r2SCAN predicts that LaCu3Al4O12 (space group Im-3) has a formation energy of -2.37 eV atom⁻¹.